Simulation summary

According to r²SCAN ΔSCF, the As_Ga-O_As complex in zinc-blende gallium arsenide (F-43m, No. 216) (charge -1, atom: O with 2 Ga at 1.89 Å, part of the defect) (remark: such values missed their lab check; one k-point can split like atoms by about 0.3 eV) has an O 1s core-level shift with respect to O_As in the +1 charge state of -1.51 eV, an initial-state contribution to the O 1s core-level shift relative to substitutional O on the As site in charge state +1 of -1.56 eV and a final-state contribution to the O 1s core-level shift relative to O on the As site in charge state +1 of 0.05 eV.
At the HSE06 ΔSCF on r²SCAN geometries level, an O atom (neighbours Ga at 1.84 Å (which has 4 O), Ga at 1.92 Å (5 O), Ga at 2.01 Å (6 O); 2.8 Å from the defect) at an O vacancy holding one H (charge -1; as H on metal; the missing O was bonded to 3 Ga; nearest metals Ga at 1.9 Å, Ga at 2.1 Å, Ga at 2.2 Å, Ga at 3.2 Å and Ga at 3.3 Å) in amorphous indium gallium oxide with an atomic In:Ga ratio of 1:5 (remark: not checked against measurements; a learned potential made the glass; metals trap two of the electrons, and in HSE06 such forms are almost never as stable as charge +1; without the cell's charged background, about 0.2 eV higher per unit of positive charge) shows a XPS chemical shift ΔEb of the O 1s level relative to its mean in the defect-free film of -0.41 eV.
At the HSE06 ΔSCF on r²SCAN geometries level, an O atom (of a hydroxyl; neighbours In at 2.17 Å (which has 5 O), In at 2.30 Å (5 O), In at 2.36 Å (5 O); H at 0.970 Å; 0.97 Å from the defect) at two interstitial H from a split H2 (charge 0; as one H on metal and a hydroxyl; the metals nearest to either H are In at 1.8 Å, Zn at 2.3 Å, Zn at 2.4 Å, In at 2.8 Å and In at 2.8 Å) in amorphous indium zinc oxide with an atomic In:Zn ratio of 5:1 (remark: a learned potential made the glass) shows a XPS chemical shift ΔEb of the O 1s level relative to its mean in the defect-free film of 2.36 eV.
At the HSE06 ΔSCF on r²SCAN geometries level, an O atom (neighbours Ga at 1.77 Å (which has 4 O), Ga at 1.90 Å (5 O), Ga at 1.97 Å (6 O); 2.58 Å from the defect) at interstitial H (charge -1; as H on metal; nearest metals Ga at 1.6 Å, Ga at 2.0 Å, Ga at 3.1 Å, Ga at 3.6 Å and Ga at 3.6 Å) in Ga2O3 with an amorphous structure (remark: not checked against measurements; a learned potential made the glass; usually not the lowest form at this charge; without the cell's charged background, about 0.2 eV higher per unit of positive charge) shows a XPS chemical shift ΔEb of the O 1s level relative to its mean in the defect-free film of -0.58 eV.
According to LAK ΔSCF on r²SCAN geometries, an O atom (neighbours Zn at 1.96 Å (which has 4 O), Zn at 2.02 Å (4 O), Zn at 2.08 Å (3 O), In at 2.26 Å (6 O); 2.35 Å from the defect) at an O vacancy (charge 0; the missing O was bonded to 4 Zn; nearest metals Zn at 1.6 Å, Zn at 1.6 Å, Zn at 1.7 Å, Zn at 2.1 Å and Ga at 3.5 Å) in a-InGaZnO (In:Ga:Zn = 5:1:6) (remark: not checked against measurements; a learned potential made the glass) has a XPS chemical shift ΔEb of the O 1s level relative to its mean in the defect-free film of 0.03 eV.
At the PBEsol ΔSCF on HSE06 geometries level, an O atom (bonded to 1 Si at 1.62 Å, 1 Hf at 2.10 Å and 1 Zr at 2.42 Å; 3.1 Å from the defect's centre; at the interface) at an O vacancy with added 2 H (charge 0; 0.9 Å into the orthorhombic Hf0.5Zr0.5O2 from the interface) in a stack of o-Hf0.5Zr0.5O2(100) on a-SiO2 (remark: atoms' shifts narrowly missed their lab check; one small model of the interface; the alloy is an ordered stand-in) shows an O 1s core-level shift from the average line within undefected orthorhombic-phase Hf0.5Zr0.5O2 of 0.20 eV, an initial-state part of the O 1s shift relative to the mean line inside the orthorhombic Hf0.5Zr0.5O2 without the defect of -0.45 eV and a total minus initial-state O 1s binding-energy shift, both referenced to the average inside orthorhombic Hf0.5Zr0.5O2 without the defect of 0.65 eV.
At the LAK ΔSCF on r²SCAN geometries level, an O atom (neighbours Ga at 1.92 Å (which has 5 O), Ga at 1.96 Å (5 O), Zn at 1.96 Å (4 O), Zn at 2.18 Å (4 O); 2.53 Å from the defect) at interstitial H (charge -1; as H on metal; nearest metals Zn at 1.7 Å, Ga at 1.7 Å, Zn at 2.8 Å, Ga at 3.1 Å and Ga at 3.1 Å) in amorphous Ga-Zn oxide (Ga:Zn = 5:1) (remark: not checked against measurements; a learned potential made the glass; usually not the lowest form at this charge; without the cell's charged background, about 0.2 eV higher per unit of positive charge) shows a XPS chemical shift ΔEb of the O 1s level relative to its mean in the defect-free film of -0.90 eV.
According to PBEsol ΔSCF on r²SCAN geometries, the Hf_Al-Y_Al complex in alpha-alumina (charge +1, atom: O with 2 Al at 1.87 to 1.88 Å, 1 Hf at 2.09 Å and 1 Y at 2.36 Å, 2.1 Å from the defect) (remark: such values missed their lab check) has an O 1s BE shift vs. pristine crystal of 0.15 eV.
At the HSE06 ΔSCF on r²SCAN geometries level, the Cl_O-Mg_Zr complex in monoclinic zirconia (charge +3, on the O site with 3 Zr at 2.05 to 2.16 Å, atom: O with 1 Cl at 1.65 Å, 1 Mg at 2.18 Å and 2 Zr at 2.28 to 2.72 Å, 1.7 Å from the defect) (remark: such values missed their lab check; less sure, as charge may have moved towards the hole) shows an O 1s XPS chemical shift vs. the equivalent site in the defect-free crystal of 3.29 eV and an O 1s core-level shift with respect to the site-averaged pristine bulk value of 3.04 eV.
At the HSE06 ΔSCF on r²SCAN geometries level, the Sr_La-V_O complex in hexagonal lanthanum oxide (P-3m1, No. 164) (charge -1, on the O site with 6 La at 2.73 Å, atom: O with 3 La at 2.33 to 2.40 Å and 1 Sr at 2.45 Å, 2.4 Å from the defect) (remark: such values missed their lab check) shows an O 1s XPS chemical shift vs. the equivalent site in the defect-free crystal of -0.37 eV and an O 1s core-level shift with respect to the site-averaged pristine bulk value of -0.24 eV.
According to PBEsol ΔSCF on r²SCAN+rVV10 geometries, an O atom (bonded to C and Hf; one of 4 alike) of intact adsorbed Hf(OEt)4 on amorphous SiO2 with 4.1 OH per nm² (coverage 0.34 per nm²) (remark: not checked against measurements; one small patch, and a learned potential made the glass; the surface is metastable, as it has a lower form; at best metastable, as a reacted form is lower) has a core-level O 1s binding-energy shift (relative to O bonded to C and Hf in gaseous Hf(OEt)4, a mean over 4 such atoms) of 0.11 eV.
According to PBEsol ΔSCF on r²SCAN+rVV10 geometries, an O atom (in C4H13N2OSn; bonded to H and Sn, and to Zn of the surface; donating an H bond to O) of the adsorbed product of the step O-Sn(NMe2)3* + H2O → O-Sn(NMe2)2(OH)* + HNMe2 (earlier: Sn(NMe2)4 binds at O-H and loses NMe2 as HNMe2) on hydroxylated wurtzite ZnO(0001), with 5.6 bridging OH per nm² (coverage 0.92 per nm²) (remark: not checked against measurements; the slab has an unscreened polarization field; the product may have lower forms) has an O 1s XPS peak shift in binding energy, referenced to O with 2 bonded H neighbours in H2O vapour of -5.61 eV.